DFT results

The (010) surface of Ta5Ru in Cmmm (20.5 Å film) was studied in vdW-DF2, where its calculated band gap equals 0.00 eV.
Within DFT-HSE06, a (001)-oriented surface of monoclinic Ga4SiO8 in C2/m, #12 (15.1 Å thick layer) is found to have a calculated band gap of 2.90 eV.
The (010) surface of Sn5GeSe6 in C2/m (12.5 Å film) was studied in DFT-PBEsol, where its calculated band gap equals 0.48 eV.
A (100)-oriented surface of tetragonal ZnAuMg6 in I4/mmm, #139 (11.4 Å thick layer) was studied in mBEEF, where its calculated band gap equals 0.00 eV.